DFT results

Q: What does optB86b-vdW give for yttrium gallium selenide (Y3GaSe2) (space group #71) (at p = 6 GPa)?
A: The N(E) within ~0.2 eV of EF is 0.226 states/eV per atom.

Q: What does SevenNet-0+D3(BJ) (machine-learned potential) give for CAl4I6O (space group R3m)?
A: The formation energy is -0.51 eV/atom.

Q: What does rev-vdW-DF2 give for VP2S6 (space group #146)?
A: The mean atomic volume is 20.7 Å³/atom.

Task: estimate the PBEsol result for Au7AgPdSn3 intermetallic (space group #44).
Answer: formation energy -0.13 eV/atom

Task: estimate the rVV10 result for tin telluride (Sn2Te3) (space group #166).
Answer: lattice parameter a 4.354 Å, c lattice constant 61.66 Å, density 6.105 g/cm^3, average nearest-neighbor distance 3.042 Å, shortest bond length from Sn to its first coordination sphere 2.995 Å and longest Sn–X distance (X = first-shell neighbor) 3.425 Å

Task: estimate the r2SCAN result for a free-standing 2D crystal of Ge2S3Te (-1.6% equibiaxial in-plane strain) (remark: doubtful).
Answer: E_strain 7.075 meV per atom

Q: What does r2SCAN give for tantalum zirconium selenide (TaZrSe2) (space group #194)?
A: The N(E) within ~0.2 eV of EF is 1.047 states/eV per atom, the G_VRH is 34.22 GPa, the Hill Young's modulus EH is 91.98 GPa, the elastic constant C11 is 167.8 GPa, the elastic constant C12 is 42.19 GPa and the elastic constant C13 is 46.79 GPa.

Q: What does LDA give for copper mercury thallium selenide (CuHg2TlSe4) (space group #8) (remark: doubtful: it includes the strain energy of another functional's geometry)?
A: The formation energy is -0.13 eV/atom.